## 4H-SiC [P63mc], vanadium (V, which isn't a vacancy) on Si's site next to a vacancy of C, 4H polytype, charge -2, spin 1/2, on the hexagonal site of C and the quasi-cubic site of Si, about Cs symmetry, nucleus: Si with 3 C at 1.91 to 1.92 Å and 1 V at 2.49 Å, 2.49 Å from the atom with the most spin
HSE06 results
remark: the isotropic part lacks core polarization
²⁹Si isotropic hyperfine coupling constant: 135 MHz
anisotropic HF interaction constant b for ²⁹Si (defined by A∥ = a + 2b): 10.2 MHz

## Sn atom dissolved interstitially in amorphous Si4O5N2, charge 0 e, most stable site in each amorphous cell, cell-averaged
HSE06 on r2SCAN geometries results
remark: not checked against measurements; a learned potential made the glass
solution energy relative to a free Sn atom: -1.63 eV

## NH2/NH-terminated β-Si3N4(0001) (6.0 NH2 nm⁻², 6.0 NH nm⁻²), band of the antisymmetric Si-N stretch of NH bonded to two Si (one mode per cell) at the reacting site after the step N-H* + Hf(NMe2)4 → N-Hf(NMe2)3* + HNMe2, 1.5 nm² surface cell
PBEsol results
remark: not checked against measurements; the product may have lower forms; rough, from few k-points
IR intensity per cell summed over both in-plane directions: 180 km/mol

## Ge(111), with one Cl on each top Ge atom, after adsorbing 9.6 Cl per nm², reaction HCl(g) → Cl(surface) + 1/2 H2(g), 1.25 nm² cell
rev-vdW-DF2//r2SCAN+rVV10 results
remark: r2SCAN+rVV10 missed its lab check on metals; a rebuilt layer, which a real surface needn't reach
integral reaction energy at this coverage, averaged from zero coverage: -0.25 eV

## bare, unpassivated (10-10) GaN, C atom (bonded to 3 H and Al; one of 2 alike) of intact adsorbed AlMe3, adsorbed at a surface density of 1.01 × 10¹⁴ per cm²
r2SCAN ΔSCF on r2SCAN+rVV10 geometries results
remark: not checked against measurements; partly dissociated, with a bond stretched by over 18%; at best metastable, as a reacted form is lower
C 1s core-level shift (CLS) referenced to C coordinated by 3 H and Al in the free AlMe3 molecule: -1.09 eV
initial-state component of the C 1s chemical shift with respect to C with one Al and 3 H neighbours in trimethylaluminium vapour: 0.27 eV
ΔEFS for C 1s relative to C bonded to 3 H and Al in gaseous AlMe3: -1.36 eV

## a Si vacancy near the interface of SiO2 on relaxed Si0.5Ge0.5(001), 1.8 Å into the Si0.5Ge0.5 from interface 2, at a site bonded to 1 Ge + 1 O + 2 Si
HSE06 results
remark: one site in one model; the defect moves or rebonds away from this site; includes a wider rearrangement of the stack; not converged with the cell's size; this method missed its lab check; includes rebonding
vertical transition level relative to the valence band maximum of Si0.5Ge0.5, q = +1 → 0: 0.56 eV
energy gained by relaxing the defect in charge state 0 from the geometry of charge state +1: 0.53 eV
1D configuration coordinate offset ΔQ, charge states +1/0: 17.9 amu^½ Å

## GeS2 glass, reaction Ge-S + H2S → Ge-SH + H-S of one molecule with one Ge-S bond, single typical site: bond length 2.21 Å, Ge under attack with 4 S neighbors, departing S with 2 Ge neighbors and a bond angle of 98°
r2SCAN on r2SCAN+rVV10 geometries results
remark: not checked against measurements; a learned potential made the glass
energy of the unreacted molecule adjacent to the bond vs. the isolated molecule and guest-free glass: 0.65 eV

## HfO2 [Pca21], C on O's site next to a vacancy of O, charge +3, spin 1/2, on the O site with 3 Hf at a mean 2.10 Å and the O site with 4 Hf at a mean 2.18 Å, about C1 symmetry, nucleus: O with 1 C at 1.40 Å and 3 Hf at 2.07 to 2.61 Å, 1.4 Å from the atom with the most spin
HSE06 results
remark: the electron may be partly the host's own
a_iso(¹⁷O): -12.3 MHz
anisotropic part b of the ¹⁷O hyperfine interaction (A∥ = a_iso + 2b): -18.3 MHz
¹⁷O NQCC: -7.10 MHz
electric field gradient asymmetry parameter: 0.25
local spin population from Voronoi analysis: 0.105 electrons
s-orbital spin population in the atom's PAW sphere: 0.002 electrons